[DFT (LDA)] MoN (molybdenum mononitride) in P63/mmc: density of states within about 0.2 eV of the Fermi energy = 0.382 states/eV per atom
[DFT (LDA)] AgCuNi4Sn2 in R-3m, +0.8% uniaxial strain along [1-100]: density of states within about 0.2 eV of the Fermi energy = 0.564 states/eV per atom
[DFT (PBE)] InAlTe2 in R-3m, +2.4% uniaxial strain along [11-20]: density of states within about 0.2 eV of the Fermi energy = 0.195 states/eV per atom, mean Fermi velocity ⟨v_F⟩ = 6.671 10⁵ m/s, strain energy = 2.122 meV atom⁻¹, σ (uniaxial, tension positive) = 0.955 GPa
[DFT (PBEsol)] HfSi4Ti3 in Pm, +2% biaxial strain in the (001) plane, other dimensions held: density of states within about 0.2 eV of the Fermi energy = 0.305 states/eV per atom, strain energy = 12.63 meV atom⁻¹, mean biaxial stress (tension positive) = 6.968 GPa
[DFT (PBE)] NiPtSi4Ti2 in Pm, -1.6% biaxial strain in the (001) plane: density of states within about 0.2 eV of the Fermi energy = 0.402 states/eV per atom, strain energy = 4.850 meV atom⁻¹, mean biaxial stress (tension positive) = -2.881 GPa
[r²SCAN+rVV10] SnReTe4 in P3m1: density of states within about 0.2 eV of the Fermi energy = 0.776 states/eV per atom
[DFT (LDA)] Ag5InSnSb in Pmm2, +1.5% biaxial strain in the (001) plane: density of states within about 0.2 eV of the Fermi energy = 0.288 states/eV per atom, strain energy = 1.581 meV atom⁻¹, mean biaxial stress (tension positive) = 1.177 GPa
[DFT (PBE)] FeNi2Pt in Pmm2: density of states within about 0.2 eV of the Fermi energy = 0.809 states/eV per atom, near-E_F spin polarization = -56.24 %, maximum local spin moment = 3.102 μB
[DFT (LDA)] CoCu2Ni in Pmm2, +1.5% uniaxial strain along [001]: density of states within about 0.2 eV of the Fermi energy = 1.110 states/eV per atom, mean Fermi velocity ⟨v_F⟩ = 2.392 10⁵ m/s, near-E_F spin polarization = -64.41 %, maximum local spin moment = 1.651 μB
[DFT (PBE)] CdHg in P-6m2: density of states within about 0.2 eV of the Fermi energy = 0.313 states/eV per atom, mean Fermi velocity ⟨v_F⟩ = 12.13 10⁵ m/s
[DFT (PBEsol)] Fe2Ni in I4/mmm: density of states within about 0.2 eV of the Fermi energy = 0.795 states/eV per atom, mean Fermi velocity ⟨v_F⟩ = 3.576 10⁵ m/s, near-E_F spin polarization = -12.47 %, maximum local spin moment = 2.374 μB
[DFT (LDA)] BaPb in Cmcm: density of states within about 0.2 eV of the Fermi energy = 0.404 states/eV per atom